Simulation summary

* BaPdBi2 [Cmcm]: TM DOS near EF (about ±0.2 eV) 0.354 states/eV per atom
* Hf₂MoSe₃Te₃ [P3m1]: DFT-HSE06 DOS near EF (about ±0.2 eV) 0.163 states/eV per atom
* CaIrO₃ [P6₃22], under biaxial strain of +1.5% in the (0001) plane: HISS DOS near EF (about ±0.2 eV) 0.381 states/eV per atom, average in-plane normal stress (+ tensile, − compressive) 3.078 GPa
* Cr₂FeGaN [P4/mmm], under biaxial strain of +1.2% in the (001) plane: DFT-r2SCAN DOS near EF (about ±0.2 eV) 0.714 states/eV per atom, spin polarisation in the vicinity of the Fermi level 30.18 %, max. atomic spin moment ms 2.520 Bohr magnetons, orbital moment m_orb of the most strongly magnetic element 0.061 Bohr magnetons, strain energy Es 1.112 meV/atom, average in-plane normal stress (+ tensile, − compressive) 1.308 GPa
* TaW₂S₂Se₄ [P3m1]: r²SCAN+rVV10 DOS near EF (about ±0.2 eV) 0.296 states/eV per atom
* Ti₂SiGe [C2/m], under biaxial strain of -1% in the (100) plane: DFT-PBEsol DOS near EF (about ±0.2 eV) 0.522 states/eV per atom, strain energy Es 1.528 meV/atom, average in-plane normal stress (+ tensile, − compressive) -1.572 GPa
* Mg₂FeIr₄Ge₃ [P4̄m2]: DFT-r2SCAN DOS near EF (about ±0.2 eV) 0.383 states/eV per atom, spin polarisation in the vicinity of the Fermi level -4.69 %, max. atomic spin moment ms 3.158 Bohr magnetons
* Ru₃CuGa₄ [R3̄m]: DFT-PBEsol DOS near EF (about ±0.2 eV) 0.272 states/eV per atom
* VMnCoNi [Pmmm]: PBEsol+SOC (remark: doubtful) DOS near EF (about ±0.2 eV) 0.932 states/eV per atom, max. atomic spin moment ms 1.723 Bohr magnetons, maximum magnitude of the site-projected orbital moment 0.015 Bohr magnetons
* FePt₂Pd₆ [C2/m], +3% shear deformation between [001] and [010]: DFT-HSE06 DOS near EF (about ±0.2 eV) 0.479 states/eV per atom, spin polarisation in the vicinity of the Fermi level -49.26 %, max. atomic spin moment ms 3.827 Bohr magnetons
* La2Ir3CdSi4 [P-4m2], at 1.5 GPa: DFT (LDA) DOS near EF (about ±0.2 eV) 0.618 states/eV per atom
* NiPd₅C₂ [C2]: HSE03 DOS near EF (about ±0.2 eV) 0.319 states/eV per atom